Computed values

the MgPrCsTe3(010) surface (space group Cmcm) (against: GaAs) was studied in band alignment (HSE06, as a correction to r²SCAN+rVV10) (remark: 4f levels left out), where its ΔEc relative to GaAs (HSE06, most stable surface) equals 2.44 eV, its HSE06 hole injection barrier from GaAs at the lowest-energy surface equals -1.62 eV and its barrier height min(Φe, Φh) from GaAs at the HSE06 level equals -1.62 eV.

Sn2YO3Cl (space group P4/nmm) was studied in hybrid DFT (HSE06), where its theoretical bandgap energy equals 1.43 eV.

Na2Ti3Te2 (space group I4/mmm) was studied in r²SCAN+rVV10, where its average volume per atom equals 23.6 Å^3/atom.

Within DFT (r2SCAN), the (10-1) surface of Sc8ThGe2S8 (space group C2) is found to have a surface formation energy of 0.68 J m⁻².